Computed values

[binary-encounter-Bethe (BEB) theory on G0W0 levels//ωB97X-D3(BJ)] gaseous GaMe3(NH3), name: amminetrimethylgallium (remark: not checked against measurements): total ionisation cross section σ_ion for 70 eV electrons = 17.0 Å², total ionisation cross section σ_ion for 100 eV electrons = 16.5 Å², total ionisation cross section σ_ion for 200 eV electrons = 13.2 Å², total ionisation cross section σ_ion for 500 eV electrons = 7.93 Å², total ionisation cross section σ_ion for 1000 eV electrons = 4.90 Å²